Simulation summary

Formula & Symmetry & System & Method & Remark & Result \\
\hline
diamond-cubic Ge & Fd-3m & Pt on Ge's site, net spin 0 μB at charge 0 and 1 μB at charge -1 & r²SCAN & the spin is unsure; such energies were too low in their lab check & vertical optical ionization energy, electron to the conduction band, initial charge state -1 0.13 eV; classical (Franck-Condon) emission energy for radiative hole capture at charge -1 0.32 eV; E_opt (vertical), hole photoionization to the valence band from charge 0 0.41 eV \\
one Cl atom replacing one O atom in amorphous In-Zn oxide (In:Zn atomic ratio 1:2) & - & at an O site with original Zn–O bonds of 1.95 and 2.03 Å and In–O bonds of 2.12 and 2.51 Å & HISS & a learned potential made the glass; not checked against measurements; one site in one model & O vacancy filling energy relative to ½Cl2 (q = 0 empty, q = +1 filled, E_F at the CBM, negative if exothermic) -2.21 eV; O vacancy filling energy relative to ½Cl2 (q = +2 empty, q = +1 filled, E_F at the CBM, negative if exothermic) -2.56 eV \\
underdense amorphous InGaZnO4 of density 5.24 g/cm³ & - & O atom (bonded to 1 In, 1 Ga and 1 Zn; 3.76 Å from the defect) at an O vacancy (charge +2; the missing O was bonded to 1 Ga and 2 Zn; nearest metals Zn at 1.9 Å, Zn at 2.0 Å, Ga at 2.2 Å, Zn at 3.3 Å and Ga at 3.5 Å) & r²SCAN & not checked against measurements; a learned potential made the glass; without the cell's charged background, about 0.2 eV higher per unit of positive charge; with the core hole its sign may differ & initial-state O 1s core-level shift (CLS) from the mean O binding energy in the defect-free film -0.36 eV; O 1s binding energy shift in the initial-state approximation, relative to the same atom without the defect -0.19 eV \\
nitrogen substituting for oxygen in amorphous indium gallium zinc oxide (In:Ga:Zn = 5:1:6) & - & charge 0, with N bonded to Zn at 1.84 Å, Ga at 1.87 Å, In at 2.10 Å & r²SCAN & a learned potential made the glass & AIM charge q(N) of that atom -1.14 e \\
one Ir atom on free-standing monolayer 1H-MoS2 with two S vacancies, one in each face and as close as they can be, at 2% biaxial tension & - & - & HSE06+rVV10 on r2SCAN+rVV10 geometries & the same calculation in r2SCAN+rVV10 missed its lab check & binding energy at the most stable site, relative to the free atom (positive = bound) 5.73 eV; E_TS − E_free atom for penetration through the sheet -5.14 eV; most favorable site energy, adatom on the perfect sheet as reference -2.58 eV; energy at the top of the pass-through path measured from the adatom state on the pristine monolayer -1.99 eV \\
bare TiN(100) & - & reaction Si(nPr)Cl3 → Si(nPr)Cl2* + Cl* (Si(nPr)Cl3 = trichloro(propyl)silane), 1.16 nm² cell, gas at 10 Pa & transition-state theory on optB88-vdW//r2SCAN+rVV10 & r2SCAN+rVV10 missed its lab check on sticking probabilities & Arrhenius activation energy for reaction from the adsorbed state (250 °C) 0.15 eV; log10 of the rate constant from the adsorbed state in s⁻¹ at 250 °C 11.6; log10 of the reverse rate constant in s⁻¹ at 250 °C 9.2; base-10 logarithm of the per-site forward rate in s⁻¹ at 250 °C, assuming no reverse reaction 4.2 \\
a shorted capacitor of polar (Pca21) Hf0.5Zr0.5O2 (001) between B-ended ZrB2(0001) electrodes & - & 8 cation planes thick, ordered alloy, AlB2-type ZrB2 strained to fit the film, abrupt single-domain model, polarization counted from cubic fluorite & r2SCAN+rVV10 & this method missed its lab check; includes any change in the interface's bonding & ferroelectric modulation of the electron barrier height (polarisation away from minus towards the electrode) -0.39 eV; Δφ_Bn on switching P from pointing toward the electrode to pointing away from it, scaled to the thick-film limit -0.34 eV; effective interfacial screening length -0.027 Å \\
alpha-quartz SiO2 & P3_221 & nitrogen–germanium complex (N_O–Ge_Si), charge 0, spin 1/2, about C1 symmetry, nucleus: O with 1 Si at 1.62 Å and 1 Ge at 1.73 Å, 2.85 Å from the atom with the most spin & DD-PBE0 on HSE06 geometries & - & isotropic part of the ¹⁷O hyperfine tensor -1.47 MHz; electron–nuclear dipolar coupling constant T for ¹⁷O (A∥ = A_iso + 2T) -1.98 MHz; quadrupolar coupling constant χ of oxygen-17 -6.50 MHz; atomic spin population (Voronoi partitioning) 0.008 electrons \\
clean monoclinic HfO2(-111) & - & reaction SiMe2(NMe2)2 → SiMe2(NMe2)* + NMe2* (dissociative adsorption), 1.31 nm² supercell & rev-vdW-DF2//r2SCAN+rVV10 & not checked against measurements & E_ads of the unreacted molecule (negative = bound) -1.60 eV; product energy referenced to the separated reactants -1.51 eV; energy of the product at the best site found, relative to the separated reactants -2.17 eV \\
adsorbed layer of atomic fluorine on NiSi(010) (Ni/Si-terminated, cell axes b < a < c) & - & supercell area of 1.16 nm² & rev-vdW-DF2 & - & work function Φ at 0.9 nm⁻² 5.17 eV; mean Bader charge per adsorbate at 0.9 per nm² -0.88 e; work function Φ at 3.5 nm⁻² 5.63 eV; mean Bader charge per adsorbate at 3.5 per nm² -0.87 e; work function Φ at 6.9 nm⁻² 6.32 eV; mean Bader charge per adsorbate at 6.9 per nm² -0.85 e \\
amorphous In-Ga-Zn oxide (In:Ga:Zn = 3:2:1) & - & 15 O atoms (those within 4 Å of the defect) at an O vacancy (charge 0; the missing O was bonded to 2 In and 2 Ga; nearest metals In at 1.9 Å, Ga at 2.2 Å, In at 2.3 Å, Ga at 2.4 Å and In at 2.9 Å) & r²SCAN & not checked against measurements; a learned potential made the glass & mean initial-state ΔE_B(O 1s) relative to the same atoms with no defect 0.08 eV \\
Nb_5 cluster adsorbed on Ru(0001) & - & most stable flat-lying geometry & r2SCAN+rVV10 & - & d_min(Nb-Nb) in the cluster 2.75 Å; shortest bond length to surface Ru 2.34 Å; overall charge state of the cluster from Bader charge analysis 3.07 e; cluster net spin magnetic moment from Hirshfeld analysis 0.0 μ_B; binding energy of the cluster to the surface, relative to the free cluster in the same frozen geometry (positive if bound) 23.30 eV \\
yttrium–thallium neutral-atom pair in isolation & - & lowest electronic state found, classical scattering, repulsive part of the potential, Y projectile on a stationary Tl target, lab-frame energy & scalar-relativistic r2SCAN & not checked against measurements & cross-section for nuclear stopping at an energy of 144 eV 342 eV Å²; cross-section for nuclear stopping at an energy of 431 eV 648 eV Å²; cross-section for nuclear stopping at an energy of 1435 eV 1230 eV Å²; cross-section for nuclear stopping at an energy of 4305 eV 2040 eV Å² \\
ZnO & - & substitutional nickel impurity at the zinc site (Ni_Zn), orientation-averaged, defect charge +1, spin moment 3 μ_B, concentration 1·10²⁰ cm⁻³, neglecting scattering by free electrons and holes & r2SCAN + T-matrix and Boltzmann transport & this method missed its lab check on dopants that give free carriers; the defect's scattering is probably a little low; leaves out scattering by the defect's spin or reorientation & lattice thermal conductivity at room temperature with defect scattering from force-constant changes only 44.7 W/mK \\
the gas-phase dissociation BCl(PH3)⁻ (rearranged) → B(PH3) + Cl⁻ & - & - & ωB97M-V//ωB97X-D3(BJ) & not checked against measurements; a ground state's spin is unsure & 0 K dissociation energy 4.37 eV \\
SiH2N(CH3)2 adsorbed on the Mo(321) surface & - & - & r2SCAN+rVV10//rev-vdW-DF2 & the same calculation in rev-vdW-DF2 missed its lab check & formation energy with CH4(g), NH3(g), SiH4(g) and H2(g) as reference species -1.44 eV \\